Calculated properties

| compound | case | method | remark | result |
|---|---|---|---|---|
| a-SiO2 (4.1 OH/nm²) | reaction O-H* + MoO2Cl2 → O-MoO2Cl* + HCl at a full inhibitor layer of aniline (bound by aniline + OH* → C6H6N* + H2O; 3.4 per nm²), supercell area 1.45 nm², p_gas = 10 Pa | transition-state theory on r2SCAN+rVV10 | not checked against measurements; one patch of a glass that a learned potential made; the slab has a lower form; with estimated vibrations | Arrhenius activation energy of the reaction from the adsorbed state (400 °C) 1.65 eV; log10 of the prefactor of the reaction from the adsorbed state in s⁻¹ (400 °C) 12.4; log10 of the rate constant of the reaction from the adsorbed state in s⁻¹ (400 °C) 0.0; log10 of the reverse rate constant in s⁻¹ (400 °C) 4.1; log10 of the reaction probability per collision (400 °C) -13.1 |
| clean Ru(0001) surface | reaction Ru(EtCp)(dmpd) → C14H19Ru* + H* (by C-H scission; Ru(EtCp)(dmpd) = (2,4-dimethylpentadienyl)(ethylcyclopentadienyl)ruthenium) at a full inhibitor layer of pyridine (bound by pyridine → pyridine*; 2.5 per nm²), less one molecule per cell,, supercell area 1.57 nm², p_gas = 10 Pa | transition-state theory on r2SCAN+rVV10 | not checked against measurements; an unconfirmed saddle; with estimated vibrations | Arrhenius activation energy of the reaction from the adsorbed state (250 °C) 0.24 eV; log10 of the prefactor of the reaction from the adsorbed state in s⁻¹ (250 °C) 13.1; log10 of the rate constant of the reaction from the adsorbed state in s⁻¹ (250 °C) 10.8; log10 of the reverse rate constant in s⁻¹ (250 °C) 5.9; log10 of the reaction probability per collision (250 °C) 0.0 |
| amorphous Si3N4 with 4.3 NH2 and 4.3 NH per nm² | reaction N-H* + Ru(EtCp)2 → N-Ru(EtCp)* + EtCpH (Ru(EtCp)2 = bis(ethylcyclopentadienyl)ruthenium) at a full inhibitor layer of butylamine (bound by BuNH2 → C4H11N*; 1.7 per nm²), less one molecule per cell,, 1.16 nm² cell, gas at 10 Pa | transition-state theory on ωB97M-V//r2SCAN+rVV10 | not checked against measurements; an unconfirmed saddle; its edge-sharing tetrahedra may be unusually reactive; one patch of a glass that a learned potential made; the slab has a lower form; with estimated vibrations | Arrhenius activation energy of the reaction from the adsorbed state (250 °C) 3.00 eV; log10 of the rate constant of the reaction from the adsorbed state in s⁻¹ (250 °C) -16.0; log10 of the reverse rate constant in s⁻¹ (250 °C) 8.8; log10 of the reaction probability per collision (250 °C) -23.8 |
| a-Al2O3 (7.2 OH/nm²) | reaction [C4H9O3P]H* + Ru(EtCp)2 → [C4H9O3P]Ru(EtCp)* + EtCpH (Ru(EtCp)2 = bis(ethylcyclopentadienyl)ruthenium) at a full inhibitor layer of butylphosphonic acid (bound by BuPO3H2 + OH* → PC4H10O3* + H2O; 5.4 per nm²), less one molecule per cell,, supercell area 1.11 nm², p_gas = 10 Pa | transition-state theory on HSE06-D3(BJ)//r2SCAN+rVV10 | not checked against measurements; one patch of a glass that a learned potential made; the reference layer relaxed to a lower form; the slab has a lower form; with estimated vibrations | Arrhenius activation energy of the reaction from the adsorbed state (250 °C) 2.54 eV; log10 of the rate constant of the reaction from the adsorbed state in s⁻¹ (250 °C) -12.6; log10 of the reverse rate constant in s⁻¹ (250 °C) 6.3; Arrhenius activation energy of desorption of the gaseous product (250 °C) 0.41 eV; log10 of the rate constant of desorption of the gaseous product in s⁻¹ (250 °C) 13.0; log10 of the reaction probability per collision (250 °C) -24.1 |
| a-HfO2 (6.7 OH/nm²) | reaction HfCl4 → HfCl3* + Cl* at a full inhibitor layer of trimethoxy(propyl)silane (bound by Si(nPr)(OMe)3 + H* → SiC5H13O2* + CH4O; 2.5 per nm²), supercell area 1.19 nm², p_gas = 10 Pa | transition-state theory on r2SCAN+rVV10 | not checked against measurements; from a constrained structure, not a true saddle; one patch of a glass that a learned potential made; the top may be a constrained point on the way into the layer; with estimated vibrations | Arrhenius activation energy of the reaction from the adsorbed state (250 °C) 0.69 eV; log10 of the prefactor of the reaction from the adsorbed state in s⁻¹ (250 °C) 13.5; log10 of the rate constant of the reaction from the adsorbed state in s⁻¹ (250 °C) 6.8; log10 of the forward rate per site in s⁻¹, ignoring the reverse reaction (250 °C) 3.1 |
| bare W(110) | reaction HfCp2Cl2 → Hf(C5H5)2Cl* + Cl* (HfCp2Cl2 = dichlorobis(cyclopentadienyl)hafnium) at a full inhibitor layer of acetylacetone (enol) (bound by Hacac → C5H7O2* + ½ H2; 2.7 per nm²), 1.48 nm² cell, gas at 10 Pa | transition-state theory on optB88-vdW//r2SCAN+rVV10 | not checked against measurements; other bonds change too; the inhibitors move aside, over an unknown barrier; with estimated vibrations | Arrhenius activation energy of the reaction from the adsorbed state (250 °C) 0.47 eV; log10 of the rate constant of the reaction from the adsorbed state in s⁻¹ (250 °C) 7.5; log10 of the forward rate per site in s⁻¹, ignoring the reverse reaction (250 °C) -0.9 |
| clean Cu(111) surface | reaction HfCp(NMe2)3 → C11H22HfN3* + H* (by C-H scission; HfCp(NMe2)3 = (cyclopentadienyl)tris(dimethylamido)hafnium) at a full inhibitor layer of hexafluoroacetylacetone (enol) (bound by Hhfac → C5HO2F6* + ½ H2; 2.7 per nm²), less one molecule per cell,, supercell area 1.48 nm², p_gas = 10 Pa | transition-state theory on optB88-vdW//r2SCAN+rVV10 | not checked against measurements; an unconfirmed saddle; the inhibitors move aside, over an unknown barrier; with estimated vibrations | Arrhenius activation energy of the reaction from the adsorbed state (250 °C) 0.47 eV; log10 of the rate constant of the reaction from the adsorbed state in s⁻¹ (250 °C) 8.2; log10 of the reaction probability per collision (250 °C) 0.0 |